First-principles data

Hf$_{3}$Zr$_{2}$TaN$_{6}$ [#156]
functional: DFT-PBEsol
remark: without LO-TO splitting
highest zone-center phonon: 668 cm⁻¹

CoNi$_{12}$Cu$_{3}$ [#123]
functional: PET-OMat-S (machine-learned potential)
bulk modulus: 193 GPa

Ti$_{3}$NbC$_{2}$N$_{2}$ [#166]
functional: PET-MAD-S 1.6 (machine-learned potential)
lowest optical phonon at the zone centre (negative if imaginary): 143.2 cm⁻¹

Cu$_{2}$ZnBr$_{2}$I$_{2}$ [#1]
functional: PET-MAD-S 1.6 (machine-learned potential)
lowest optical phonon at the zone centre (negative if imaginary): 51.06 cm⁻¹